Relaxed structures from a DFT study of the reaction SiH2I2* → SiH2I* + I* on Ni/Si-terminated NiSi(111) precovered with 5.2 I per nm²

They can include metastable forms and reference structures, such as a clean host or a free molecule. Learned potentials proposed many of the starting structures, and made any amorphous part.

A slab (I6Ni42Si48), relaxed in rev-vdW-DF2 with the first 51 atoms held:
96
Lattice="12.2077 0 0 -3.6401 9.4845 0 0 0 27.5" pbc="T T F"
Si 10.925 0.632 6
Si 5.643 3.794 6
Si 0.36 6.955 6
Ni 10.224 2.833 6.214
Ni 4.942 5.995 6.214
Ni -0.341 9.156 6.214
Si 5.426 0.475 6.349
Si 0.144 3.637 6.349
Si 7.069 6.798 6.349
Si 1.746 1.488 6.425
Si 8.671 4.65 6.425
Si 3.389 7.811 6.425
Ni 3.874 2.291 6.56
Ni -1.409 5.453 6.56
Ni 5.516 8.614 6.56
Si 8.455 1.331 6.774
Si 3.172 4.492 6.774
Si -2.11 7.654 6.774
Ni 6.365 2.25 7.511
Ni 1.083 5.412 7.511
Ni 8.008 8.573 7.511
Ni -0.119 1.743 7.78
Ni 6.806 4.905 7.78
Ni 1.523 8.066 7.78
Si 9.998 2.662 8.517
Si 4.716 5.824 8.517
Si -0.567 8.985 8.517
Ni 2.372 1.702 8.731
Ni 9.297 4.863 8.731
Ni 4.015 8.025 8.731
Si 6.102 0.357 8.942
Si 4.499 2.505 8.866
Si 0.82 3.518 8.942
Si -0.783 5.667 8.866
Si 7.745 6.68 8.942
Si 6.142 8.828 8.866
Ni 8.229 1.16 9.077
Ni 2.947 4.321 9.077
Ni -2.336 7.483 9.077
Si 0.603 0.2 9.291
Si 7.528 3.361 9.291
Si 2.246 6.522 9.291
Ni 10.721 1.119 10.028
Ni 5.438 4.28 10.028
Ni 0.156 7.441 10.028
Ni 4.236 0.612 10.296
Ni -1.046 3.773 10.296
Ni 5.879 6.934 10.296
Si 2.147 1.531 11.033
Si 9.072 4.692 11.033
Si 3.789 7.854 11.033
Ni 6.727 0.582 11.19
Ni 8.353 6.882 11.231
Ni 1.423 3.749 11.258
Si 8.87 1.371 11.418
Si 5.175 2.389 11.448
Si 3.575 4.547 11.403
Si -0.122 5.561 11.401
Si -1.71 7.704 11.418
Si 6.805 8.712 11.445
Ni 7.324 3.149 11.539
Ni -3.249 9.482 11.549
Ni 2.031 6.369 11.608
Si -0.326 2.215 11.781
Si 6.577 5.371 11.834
Si 1.346 8.573 11.79
Ni 4.464 6.336 12.626
Ni 9.696 3.122 12.724
Ni -0.837 9.444 12.739
Ni 3.281 2.615 12.789
Ni -1.99 5.808 12.822
Ni 4.907 9.002 12.837
Si 6.545 0.399 13.557
Si 1.245 3.404 13.626
Ni 0.467 5.647 13.588
Si 8.195 6.624 13.595
Ni 7.43 8.89 13.64
Ni 5.738 2.588 13.66
Si 0.911 0.327 13.905
Si 7.795 3.49 13.865
Ni -0.59 1.95 13.976
Si 4.186 4.358 13.985
Si 2.574 6.207 14.03
Ni 1.19 8.227 13.986
Ni 6.34 5.161 14.08
Si -0.975 7.458 14.051
Si 9.503 1.121 14.157
Si 5.836 7.411 14.183
Si 4.173 1.03 14.292
Si -1.118 4.19 14.253
I 2.135 7.513 16.311
I -2.057 7.899 16.376
I 8.528 1.165 16.526
I 5.924 6.366 16.534
I 3.81 1.675 16.694
I -1.211 4.152 16.735
